Relaxed structures from a DFT study of CH3O adsorbed on Mo(321) precovered with 1.8 acac per nm²

They can include metastable forms and reference structures, such as a clean host or a free molecule. Learned potentials proposed many of the starting structures, and made any amorphous part.

A slab (C16H24Mo99O7), relaxed in rev-vdW-DF2 with the first 45 atoms held:
146
Lattice="13.6343 0 0 -5.9991 12.2436 0 0 0 27.5" pbc="T T F"
Mo 0 0 6
Mo 2.363 1.36 6
Mo 4.727 2.721 6
Mo 7.09 4.081 6
Mo 9.453 5.442 6
Mo -1.818 6.802 6
Mo 0.545 8.162 6
Mo 2.909 9.523 6
Mo 5.272 10.883 6
Mo 9.271 0.291 6.841
Mo 11.635 1.652 6.841
Mo 0.364 3.012 6.841
Mo 2.727 4.373 6.841
Mo 5.09 5.733 6.841
Mo 7.453 7.093 6.841
Mo -3.818 8.454 6.841
Mo -1.454 9.814 6.841
Mo 0.909 11.175 6.841
Mo 4.908 0.583 7.683
Mo 7.272 1.943 7.683
Mo 9.635 3.304 7.683
Mo -1.636 4.664 7.683
Mo 0.727 6.025 7.683
Mo 3.09 7.385 7.683
Mo 5.454 8.745 7.683
Mo 7.817 10.106 7.683
Mo -3.454 11.466 7.683
Mo 0.545 0.875 8.525
Mo 2.909 2.235 8.525
Mo 5.272 3.595 8.525
Mo 7.635 4.956 8.525
Mo 9.998 6.316 8.525
Mo -1.272 7.677 8.525
Mo 1.091 9.037 8.525
Mo 3.454 10.397 8.525
Mo 5.817 11.758 8.525
Mo 9.817 1.166 9.366
Mo 12.18 2.526 9.366
Mo 0.909 3.887 9.366
Mo 3.272 5.247 9.366
Mo 5.636 6.608 9.366
Mo 7.999 7.968 9.366
Mo -3.272 9.328 9.366
Mo -0.909 10.689 9.366
Mo 1.454 12.049 9.366
Mo 3.082 0.12 10.225
Mo 5.451 1.48 10.218
Mo 7.822 2.829 10.217
Mo 10.177 4.19 10.219
Mo -1.101 5.565 10.226
Mo 1.268 6.913 10.225
Mo 3.632 8.278 10.22
Mo 6.001 9.622 10.216
Mo -5.279 11.004 10.212
Mo 12.379 0.393 11.028
Mo 8.219 5.849 11.044
Mo -3.078 7.2 11.03
Mo 4.025 11.293 11.037
Mo 1.098 1.784 11.076
Mo 3.474 3.155 11.072
Mo 5.845 4.502 11.068
Mo -0.718 8.594 11.084
Mo 1.658 9.942 11.07
Mo 8.004 0.684 11.858
Mo 10.362 2.048 11.914
Mo -0.926 3.402 11.886
Mo 1.428 4.778 11.882
Mo 3.806 6.154 11.914
Mo 6.188 7.478 11.853
Mo 8.545 8.848 11.907
Mo -2.751 10.216 11.883
Mo -0.377 11.604 11.907
Mo 6.553 10.467 12.744
Mo 3.648 0.973 12.758
Mo 6.035 2.321 12.778
Mo 8.371 3.7 12.77
Mo 10.771 5.055 12.77
Mo -0.527 6.4 12.789
Mo 1.816 7.754 12.76
Mo 4.22 9.149 12.775
Mo -4.7 11.871 12.796
Mo 2.113 10.799 13.449
Mo 12.894 1.241 13.538
Mo 1.629 2.664 13.46
Mo 3.941 3.989 13.463
Mo 6.304 5.352 13.453
Mo -2.562 8.063 13.536
Mo -0.202 9.436 13.458
Mo 8.714 6.762 13.567
Mo 4.521 12.198 13.557
Mo 6.201 0.219 14.288
Mo 8.531 1.537 14.324
Mo 10.855 3.023 14.286
Mo 4.432 7.029 14.267
Mo 6.715 8.318 14.337
Mo -4.597 9.839 14.29
Mo -2.184 10.988 14.342
Mo -0.32 4.184 14.368
Mo 1.972 5.644 14.377
C 11.792 0.574 15.605
C -3.635 7.446 15.623
C 10.319 0.676 15.802
C 12.788 1.65 15.753
O -1.333 2.975 15.846
C 8.517 7.501 15.807
C -2.674 8.551 15.778
O -1.05 11.984 15.846
O 9.778 1.99 15.904
O 3.127 6.592 15.895
O 7.945 8.806 15.916
O -3.181 9.861 15.885
H 6.183 11.85 15.941
O 0.719 5.222 15.987
H 10.415 6.492 15.966
H -0.988 7.36 16.409
H 0.747 0.386 16.487
H 3.912 1.423 16.519
H 1.129 2.123 16.512
H -0.726 9.116 16.531
C 0.326 1.384 16.673
H 8.363 5.534 16.689
C -1.469 8.313 16.662
H 4.087 10.958 16.665
H 6.883 6.506 16.821
H 2.653 11.998 16.837
C 4.375 0.5 16.912
C 7.982 6.551 16.862
C 3.754 11.988 16.857
C 2.879 6.839 17.164
C 0.741 5.532 17.267
H 3.979 8.657 17.28
H -2.391 12.132 17.415
H 5.164 0.765 17.633
H -1.354 5.242 17.595
H 0.003 1.441 17.731
H -1.773 8.296 17.727
C 1.758 6.319 17.816
H 4.868 7.237 17.846
C 3.874 7.715 17.847
H 10.091 0.053 17.864
H 8.288 6.886 17.871
C -0.394 5.013 18.085
H -0.348 3.915 18.156
H 1.661 6.56 18.874
H 3.582 7.937 18.88
H -0.386 5.443 19.094

A slab (C16H24Mo99O7), relaxed in rev-vdW-DF2 with the first 45 atoms held:
146
Lattice="13.6343 0 0 -5.9991 12.2436 0 0 0 27.5" pbc="T T F"
Mo 0 0 6
Mo 2.363 1.36 6
Mo 4.727 2.721 6
Mo 7.09 4.081 6
Mo 9.453 5.442 6
Mo -1.818 6.802 6
Mo 0.545 8.162 6
Mo 2.909 9.523 6
Mo 5.272 10.883 6
Mo 9.271 0.291 6.841
Mo 11.635 1.652 6.841
Mo 0.364 3.012 6.841
Mo 2.727 4.373 6.841
Mo 5.09 5.733 6.841
Mo 7.453 7.093 6.841
Mo -3.818 8.454 6.841
Mo -1.454 9.814 6.841
Mo 0.909 11.175 6.841
Mo 4.908 0.583 7.683
Mo 7.272 1.943 7.683
Mo 9.635 3.304 7.683
Mo -1.636 4.664 7.683
Mo 0.727 6.025 7.683
Mo 3.09 7.385 7.683
Mo 5.454 8.745 7.683
Mo 7.817 10.106 7.683
Mo -3.454 11.466 7.683
Mo 0.545 0.875 8.525
Mo 2.909 2.235 8.525
Mo 5.272 3.595 8.525
Mo 7.635 4.956 8.525
Mo 9.998 6.316 8.525
Mo -1.272 7.677 8.525
Mo 1.091 9.037 8.525
Mo 3.454 10.397 8.525
Mo 5.817 11.758 8.525
Mo 9.817 1.166 9.366
Mo 12.18 2.526 9.366
Mo 0.909 3.887 9.366
Mo 3.272 5.247 9.366
Mo 5.636 6.608 9.366
Mo 7.999 7.968 9.366
Mo -3.272 9.328 9.366
Mo -0.909 10.689 9.366
Mo 1.454 12.049 9.366
Mo 3.092 0.1 10.216
Mo 5.446 1.482 10.212
Mo 7.809 2.842 10.227
Mo 10.177 4.201 10.219
Mo -1.086 5.55 10.218
Mo 1.269 6.911 10.219
Mo 3.625 8.285 10.226
Mo 5.995 9.634 10.224
Mo -5.276 10.999 10.219
Mo 1.117 1.769 11.039
Mo 3.471 3.114 11.029
Mo -0.69 8.57 11.043
Mo 1.648 9.92 11.029
Mo 12.384 0.421 11.068
Mo 5.824 4.505 11.076
Mo 8.2 5.876 11.071
Mo -3.063 7.223 11.067
Mo 4.008 11.314 11.083
Mo 7.974 0.693 11.881
Mo 10.348 2.08 11.91
Mo -0.906 3.404 11.858
Mo 1.454 4.769 11.914
Mo 3.799 6.123 11.885
Mo 6.155 7.499 11.881
Mo 8.533 8.875 11.914
Mo -2.721 10.2 11.852
Mo -0.362 11.571 11.908
Mo 3.647 0.944 12.745
Mo 6.026 2.349 12.796
Mo 8.377 3.694 12.756
Mo 10.763 5.045 12.777
Mo -0.537 6.421 12.769
Mo 1.863 7.776 12.769
Mo 4.2 9.12 12.789
Mo 6.543 10.474 12.76
Mo -4.687 11.87 12.775
Mo 12.839 1.273 13.452
Mo 3.986 3.963 13.537
Mo 6.354 5.387 13.458
Mo 8.668 6.712 13.461
Mo -2.604 8.075 13.452
Mo 2.165 10.787 13.533
Mo 4.529 12.152 13.454
Mo 1.613 2.674 13.558
Mo -0.197 9.484 13.564
Mo 6.135 0.317 14.295
Mo 8.54 1.471 14.348
Mo 10.941 2.936 14.293
Mo -0.381 4.247 14.327
Mo 1.946 5.745 14.284
Mo -4.475 9.752 14.267
Mo -2.191 11.041 14.338
Mo 4.407 6.906 14.368
Mo 6.699 8.364 14.377
C 2.883 3.299 15.603
C 1.087 10.151 15.623
O 9.659 2.455 15.83
C 1.409 3.403 15.803
C 3.88 4.373 15.754
O 3.393 5.698 15.845
C -0.392 10.216 15.807
C 2.058 11.246 15.767
O 7.561 0.317 15.886
H 3.272 2.331 15.94
O 0.869 4.718 15.902
O 7.852 9.316 15.893
O -0.959 11.524 15.917
O 5.447 7.943 15.988
H 1.496 9.191 15.958
H 3.709 10.012 16.395
H 5.47 3.106 16.49
H 5.858 4.841 16.512
H 4.05 11.752 16.459
C 3.272 10.99 16.633
H 1.179 1.446 16.677
C 5.052 4.106 16.674
H -0.558 8.248 16.686
H -2.035 9.225 16.813
H -0.253 2.489 16.851
C 0.848 2.478 16.866
C -0.935 9.266 16.858
C 7.598 9.575 17.159
C 9.667 2.424 17.252
C 5.469 8.253 17.267
H -4.96 11.408 17.263
H 8.768 1.899 17.61
H 10.564 1.895 17.617
H 9.673 3.455 17.638
H 3.379 7.923 17.596
H 4.728 4.166 17.732
H 2.994 11.014 17.706
C 6.48 9.052 17.813
H -4.051 10.005 17.834
C -5.052 10.467 17.835
H 1.192 2.791 17.87
H -0.633 9.598 17.869
C 4.343 7.723 18.091
H 4.413 6.627 18.179
H 6.38 9.297 18.87
H 8.291 10.694 18.867
H 4.341 8.166 19.094

A slab (C16H24Mo99O7), relaxed in rev-vdW-DF2 with the first 45 atoms held:
146
Lattice="13.6343 0 0 -5.9991 12.2436 0 0 0 27.5" pbc="T T F"
Mo 0 0 6
Mo 2.363 1.36 6
Mo 4.727 2.721 6
Mo 7.09 4.081 6
Mo 9.453 5.442 6
Mo -1.818 6.802 6
Mo 0.545 8.162 6
Mo 2.909 9.523 6
Mo 5.272 10.883 6
Mo 9.271 0.291 6.841
Mo 11.635 1.652 6.841
Mo 0.364 3.012 6.841
Mo 2.727 4.373 6.841
Mo 5.09 5.733 6.841
Mo 7.453 7.093 6.841
Mo -3.818 8.454 6.841
Mo -1.454 9.814 6.841
Mo 0.909 11.175 6.841
Mo 4.908 0.583 7.683
Mo 7.272 1.943 7.683
Mo 9.635 3.304 7.683
Mo -1.636 4.664 7.683
Mo 0.727 6.025 7.683
Mo 3.09 7.385 7.683
Mo 5.454 8.745 7.683
Mo 7.817 10.106 7.683
Mo -3.454 11.466 7.683
Mo 0.545 0.875 8.525
Mo 2.909 2.235 8.525
Mo 5.272 3.595 8.525
Mo 7.635 4.956 8.525
Mo 9.998 6.316 8.525
Mo -1.272 7.677 8.525
Mo 1.091 9.037 8.525
Mo 3.454 10.397 8.525
Mo 5.817 11.758 8.525
Mo 9.817 1.166 9.366
Mo 12.18 2.526 9.366
Mo 0.909 3.887 9.366
Mo 3.272 5.247 9.366
Mo 5.636 6.608 9.366
Mo 7.999 7.968 9.366
Mo -3.272 9.328 9.366
Mo -0.909 10.689 9.366
Mo 1.454 12.049 9.366
Mo 3.078 0.123 10.22
Mo 5.447 1.479 10.221
Mo 7.812 2.84 10.224
Mo 10.182 4.186 10.223
Mo -1.098 5.558 10.21
Mo 1.264 6.92 10.22
Mo 3.637 8.275 10.221
Mo 6.008 9.63 10.22
Mo -5.272 10.988 10.222
Mo 12.395 0.408 11.044
Mo 1.101 1.758 11.031
Mo 8.201 5.857 11.045
Mo -3.072 7.203 11.029
Mo 3.46 3.143 11.081
Mo 5.839 4.509 11.078
Mo -0.712 8.582 11.065
Mo 1.657 9.949 11.063
Mo 4.027 11.306 11.067
Mo 7.985 0.715 11.911
Mo 10.361 2.036 11.858
Mo -0.908 3.409 11.913
Mo 1.434 4.766 11.877
Mo 3.785 6.142 11.869
Mo 6.176 7.489 11.898
Mo 8.549 8.85 11.914
Mo -2.719 10.226 11.921
Mo -0.373 11.587 11.852
Mo 10.723 5.029 12.743
Mo 3.661 0.974 12.797
Mo 5.997 2.324 12.758
Mo 8.395 3.708 12.773
Mo -0.512 6.426 12.793
Mo 1.85 7.763 12.773
Mo 4.203 9.112 12.759
Mo 6.553 10.504 12.785
Mo -4.7 11.859 12.758
Mo 2.138 10.764 13.448
Mo 1.615 2.609 13.543
Mo 3.98 4.027 13.457
Mo 6.287 5.377 13.457
Mo -2.536 8.023 13.533
Mo -0.165 9.45 13.46
Mo 4.469 12.153 13.457
Mo 12.882 1.313 13.571
Mo 8.712 6.78 13.576
Mo 6.152 0.189 14.319
Mo 8.589 1.57 14.281
Mo 10.883 2.864 14.33
Mo -0.42 4.398 14.283
Mo -4.608 9.803 14.282
Mo -2.082 11.007 14.281
Mo 2.018 5.543 14.354
Mo 4.325 7.016 14.387
Mo 6.727 8.419 14.367
C 0.506 1.976 15.601
C -3.569 7.4 15.615
C -2.586 8.494 15.736
C -0.971 2.091 15.812
C 1.507 3.047 15.758
C 8.598 7.482 15.826
O -3.061 9.827 15.778
O 7.311 1.006 15.859
O -1.512 3.409 15.896
O 1.015 4.368 15.855
H -3.153 6.443 15.947
O 5.276 8.12 15.9
O 8.077 8.796 15.935
H 0.888 1.011 15.953
O 3.04 6.569 15.975
H 3.098 1.783 16.494
H 3.476 3.521 16.534
H -1.024 7.242 16.517
H -0.602 8.974 16.468
C 2.674 2.779 16.684
H 8.433 5.518 16.702
C -1.417 8.257 16.664
H 12.506 0.177 16.782
H 11.023 1.162 16.888
C 12.124 1.198 16.911
H 6.959 6.495 16.868
C 8.057 6.536 16.883
H 5.6 10.52 16.915
H 2.37 11.849 16.995
C 7.664 0.446 17.125
C 4.88 8.549 17.081
C 2.904 7.029 17.201
H 0.828 6.578 17.419
H 6.758 0.08 17.634
C 5.644 9.692 17.646
H 8.136 1.224 17.746
H 2.341 2.83 17.74
C 3.768 7.996 17.718
H -1.74 8.371 17.717
H 6.71 9.441 17.76
H 12.444 1.577 17.9
H 8.386 6.861 17.889
C 1.762 6.486 17.992
H 1.898 5.409 18.176
H 5.226 10.026 18.603
H 3.541 8.372 18.715
H 1.661 7.009 18.95

A slab (C16H24Mo99O7), relaxed in rev-vdW-DF2 with the first 45 atoms held:
146
Lattice="13.6343 0 0 -5.9991 12.2436 0 0 0 27.5" pbc="T T F"
Mo 0 0 6
Mo 2.363 1.36 6
Mo 4.727 2.721 6
Mo 7.09 4.081 6
Mo 9.453 5.442 6
Mo -1.818 6.802 6
Mo 0.545 8.162 6
Mo 2.909 9.523 6
Mo 5.272 10.883 6
Mo 9.271 0.291 6.841
Mo 11.635 1.652 6.841
Mo 0.364 3.012 6.841
Mo 2.727 4.373 6.841
Mo 5.09 5.733 6.841
Mo 7.453 7.093 6.841
Mo -3.818 8.454 6.841
Mo -1.454 9.814 6.841
Mo 0.909 11.175 6.841
Mo 4.908 0.583 7.683
Mo 7.272 1.943 7.683
Mo 9.635 3.304 7.683
Mo -1.636 4.664 7.683
Mo 0.727 6.025 7.683
Mo 3.09 7.385 7.683
Mo 5.454 8.745 7.683
Mo 7.817 10.106 7.683
Mo -3.454 11.466 7.683
Mo 0.545 0.875 8.525
Mo 2.909 2.235 8.525
Mo 5.272 3.595 8.525
Mo 7.635 4.956 8.525
Mo 9.998 6.316 8.525
Mo -1.272 7.677 8.525
Mo 1.091 9.037 8.525
Mo 3.454 10.397 8.525
Mo 5.817 11.758 8.525
Mo 9.817 1.166 9.366
Mo 12.18 2.526 9.366
Mo 0.909 3.887 9.366
Mo 3.272 5.247 9.366
Mo 5.636 6.608 9.366
Mo 7.999 7.968 9.366
Mo -3.272 9.328 9.366
Mo -0.909 10.689 9.366
Mo 1.454 12.049 9.366
Mo 3.086 0.123 10.227
Mo 5.456 1.465 10.223
Mo 7.811 2.838 10.21
Mo 10.175 4.195 10.218
Mo -1.089 5.553 10.221
Mo 1.281 6.905 10.218
Mo 3.638 8.268 10.219
Mo 5.996 9.644 10.218
Mo -5.271 11.005 10.226
Mo 3.473 3.135 11.048
Mo 5.836 4.482 11.026
Mo 1.67 9.933 11.037
Mo 4.008 11.284 11.027
Mo 12.372 0.427 11.081
Mo 1.111 1.787 11.08
Mo 8.202 5.866 11.071
Mo -3.059 7.218 11.059
Mo -0.701 8.575 11.068
Mo 8.007 0.69 11.916
Mo 10.347 2.049 11.878
Mo -0.936 3.427 11.871
Mo 1.452 4.764 11.897
Mo 3.824 6.126 11.913
Mo 6.189 7.506 11.918
Mo 8.559 8.867 11.898
Mo -2.719 10.236 11.916
Mo -0.361 11.562 11.854
Mo 5.996 2.309 12.74
Mo 3.672 1.006 12.772
Mo 8.394 3.708 12.788
Mo 10.757 5.053 12.776
Mo -0.534 6.407 12.773
Mo 1.837 7.78 12.778
Mo 4.209 9.143 12.75
Mo 6.54 10.533 12.784
Mo -4.713 11.856 12.788
Mo -0.171 9.421 13.436
Mo 12.889 1.315 13.462
Mo 1.566 2.662 13.464
Mo 6.368 5.298 13.535
Mo 8.749 6.691 13.467
Mo -2.554 8.034 13.523
Mo 3.985 4.056 13.581
Mo 2.174 10.837 13.572
Mo 4.533 12.134 13.556
Mo -4.674 9.668 14.241
Mo -2.082 11.051 14.235
Mo 6.149 0.129 14.326
Mo 8.486 1.689 14.275
Mo 4.296 7.08 14.28
Mo 6.777 8.282 14.269
Mo 10.927 2.834 14.354
Mo -0.401 4.305 14.393
Mo 1.999 5.689 14.371
O -2.915 9.351 15.406
C 5.341 4.678 15.611
C 3.411 11.512 15.604
C 6.321 5.778 15.735
C 10.409 0.343 15.763
C 3.874 4.76 15.828
O 5.837 7.106 15.787
C 1.932 11.628 15.805
O 7.387 0.702 15.885
O 9.914 1.664 15.852
H 5.758 3.723 15.947
O 0.561 5.388 15.914
O 3.352 6.074 15.935
O -1.691 3.862 15.979
H 3.792 10.55 15.965
H 7.881 4.527 16.523
H 8.304 6.258 16.466
H 5.997 11.329 16.519
H 12.369 0.823 16.555
C 11.568 0.081 16.702
H 3.718 2.801 16.712
C 7.488 5.543 16.666
C -2.706 8.917 16.759
H 1.758 9.712 16.772
H 2.24 3.772 16.877
C 3.338 3.817 16.889
H -3.227 7.959 16.919
H -1.627 8.776 16.929
H 0.287 10.716 16.887
C 1.389 10.738 16.906
H 0.997 7.747 16.956
C 0.177 5.808 17.102
C -1.821 4.314 17.208
H 9.731 3.886 17.423
H -3.097 9.675 17.456
C -0.944 5.266 17.733
H 7.165 5.663 17.718
C 0.971 6.921 17.689
H 11.225 0.136 17.754
H 2.019 6.625 17.845
H 3.668 4.148 17.893
H 1.716 11.111 17.894
C 10.666 3.779 17.995
H 10.788 2.699 18.171
H 0.534 7.277 18.63
H -1.164 5.632 18.736
H 10.57 4.296 18.958
